## hexagonal NiAg4Sn4 (10-12) surface (space group P-6m2), spin polarisation off
DFT-r2SCAN results
surface energy: 0.76 J/m²

## Ca2As2O7 (space group P-1), (110) surface
DFT-r2SCAN results
surface energy: 0.62 J/m²

## rhombohedral W3Te4 (10-11) surface (space group R-3)
r²SCAN+rVV10 results
surface energy: 0.46 J/m²

## orthorhombic Cu2BeSiTe4 (010) surface (space group Pmn21)
r²SCAN+rVV10 results
surface energy: 0.38 J/m²

## tetragonal Li2MgSiSe4 (112) surface (space group I-4)
DFT-r2SCAN results
surface energy: 0.55 J/m²

## triclinic Mg11HfBeSi11As24 (11-1) surface (space group P1)
DFT-r2SCAN results
surface energy: 0.85 J/m²

## rhombohedral Ni3Al2Si3 (0001) surface (space group R3m), spin polarisation off
DFT-r2SCAN results
surface energy: 1.35 J/m²

## trigonal In2GaTe3 (0001) surface (space group P-3m1)
r²SCAN+rVV10 results
surface energy: 0.13 J/m²